* Sr2AgGa [Amm2], (010) surface, 6.8 Å film: GGA-PBEsol work function 3.02 eV
* rutile-type IrO₂: DFT-LDA density of states within about 0.2 eV of the Fermi level 0.481 states/eV per atom
* ScFeSi [P4/nmm], (100) surface, 7.8 Å film: HSE12s (remark: doubtful) work function 3.81 eV
* CdInPSe [R3m], (11-20) surface, 10.5 Å film: MACE-MPA-0 (machine-learned potential) surface energy 0.40 J/m²
* perovskite CaPbO₃, (100) surface, 11.8 Å thin film: MS-B86bl (remark: doubtful: it includes the strain energy of another functional's geometry) surface energy 0.83 J/m²
* Mg2Au3AgHg3 [Cm]: GGA-PBEsol mean distance from Ag to its 12 nearest neighbours 2.940 Å, mean distance from Hg to its 12 nearest neighbours 2.971 Å
* NiGeO₃ [No. 148]: vdW-DF-cx largest spin moment on one atom 1.569 μB
* SrMoN₃ [No. 1], selenium atom occupying a nitrogen lattice site (site 4 of 6), 1-in-18 replacement: HSE (remark: doubtful: it includes the strain energy of another functional's geometry) substitution energy 0.86 eV
* In₂BiSbO₈ [No. 71]: SevenNet-0 (machine-learned potential) shear modulus (Hill average) 56.21 GPa, Young's modulus (Hill average) 148.3 GPa, highest zone-centre vibration of the computed cell 650.4 cm⁻¹, energy of mixing from InBiO4 and InSbO4 in the Cmmm structure 8.313 meV/atom, Poisson's ratio (Hill average) 0.319, longitudinal speed of sound in a polycrystal 5.472 km/s
* SrIrZn₂ [No. 194], lithium atom occupying a zinc lattice site, 1-in-16 replacement: GGA-PBEsol density of states within about 0.4 eV of the Fermi level 0.514 states/eV per atom
* Mg3WPt12 [P4/mmm]: r²SCAN+SOC density of states within about 0.4 eV of the Fermi level 0.662 states/eV per atom
* ZrIrPdAl [No. 216], neutral aluminum monovacancy, 32 atoms/cell: r²SCAN mean outward shift of the defect site's first shell of neighbours 0.074 Å, largest shift of a host atom 0.095 Å